Simulation summary

[HSE06+D3(BJ)] VSCl (C2/m), two-dimensional (2D) nanosheet, 1 ML: net magnetic moment = 0.7 μB/atom
[PET-MAD-S 1.6 (machine-learned potential)] Ge9C (Imm2), (100) surface, 7.7 Å film: surface energy = 1.1 J/m2
[HSE06] LaIrGeN (100) (P4/nmm), 6.0-Å-thick slab: calculated band gap = 0.0 eV
[HSE06] Ti6Ga2C (Fm-3m): calculated band gap = 0.0 eV